Calculated properties

| compound | symmetry | system | method | result |
|---|---|---|---|---|
| scandium monoxide | R-3m | substitutional tantalum impurity at the scandium site (Ta_{Sc}) (6-fold site), 12.5% Ta | r2SCAN | calculated gap between filled and empty levels 0.000 eV |
| Ni2AuCu | I-4m2 | (1 0 0) facet, 7.3 Å film | BEEF-vdW | net magnetic moment 0.2 μB/atom |
| Zr5Sn3P | P6_3/mcm | substitutional antimony impurity at the tin site (Sb_{Sn}), 1 in 12 | BEEF-vdW | density of states within about 0.4 eV of the Fermi level 0.512 states/eV per atom |
| Ta2Pd9Te | P4/mmm | Nb substituting for Ta, 1 in 4 | PBEsol | density of states within about 0.4 eV of the Fermi level 0.524 states/eV per atom |
| Y2Rh2Zn | Immm | - | HISS | density of states within about 0.4 eV of the Fermi level 0.373 states/eV per atom |
| ordered Sr0.5Ca0.5Ga2 | F-43m | - | LDA | density of states within about 0.4 eV of the Fermi level 0.468 states/eV per atom |
| ordered Al0.5Ga0.5Te | Cm | - | r2SCAN+D3(BJ) | formation energy -0.4 eV/atom |
| KHBr2 | P6_3/mmc | (11-20) facet, 10.2 Å film | HSE06 | calculated smallest direct gap 5.559 eV |